monoclinic MnNiCl2I2 (Cm, No. 8), uniaxial strain ε = +1.6% along [001] by rev-vdW-DF2 -> theoretical bandgap 0.00 eV
SnGe3Se4 (Pm) by rev-vdW-DF2 -> ΔH_f -0.30 eV per atom
tetragonal Ta2SnTiO8 (I-42m, No. 121) by DFT-PBE -> mass per unit volume 7.624 g/cm^3, average nearest-neighbor distance ⟨d_NN⟩ 1.949 angstrom, unit-cell parameter a 5.003 angstrom, cell length c 11.42 angstrom, Ta-site bond length averaged over the 4 nearest neighbours 1.957 angstrom
tetragonal ordered Ga0.75Al0.25As (I-42m, No. 121), uniaxial strain ε = +1% along [100] by SCAN -> conduction-band effective mass 0.06 m_0
TeMoO6, sheet, on the lattice of WMoO6 by DFT-PBE (remark: doubtful) -> WF 9.37 eV
trigonal SiC (P3m1, No. 156) by PW91 -> theoretical E_g^dir 2.878 eV [experiment: SiC (cubic, F-43m): smallest direct gap = 6.0 eV (300 K)]
GeO2 (I41/amd) by DFT (LDA) -> ΔE relative to the rutile structure 89.79 meV per atom
monoclinic RuCo2NiSi8 (C2/m, No. 12) by DFT-PBE -> unit-cell parameter a 12.86 angstrom, lattice parameter b 3.824 angstrom, cell length c 6.683 angstrom, mass per unit volume 5.151 g/cm^3, average nearest-neighbor distance ⟨d_NN⟩ 2.325 angstrom, lattice angle β of the conventional cell 99.72 deg
LiOsSi2O6 (Fm-3m) by DFT-PBEsol -> volume per atom 10.7 Å3/atom
Y2O3 (P-4m2) by DFT-PBEsol -> theoretical bandgap 1.61 eV [experiment: Y2O3 (Ia-3): band gap = 5.6 eV (approximate)]
ZrNi4Zn (F-43m), +1.6% uniaxial strain along [001], other dimensions held by SevenNet-0 (machine-learned potential) -> elastic strain energy 2.400 meV per atom, longitudinal stress in uniaxial tension (+) or compression (−) 3.641 GPa
rhombohedral PbCd3S4 (R3m, No. 160) by DFT-PBEsol -> volume per atom 26.9 Å3/atom